Sc₄Ru₃Si (P4/mmm, no. 123), (110) facet, thickness t = 4.6 Å by SG4 (remark: doubtful: it includes the strain energy of another functional's geometry) → surface formation energy 1.95 J m-2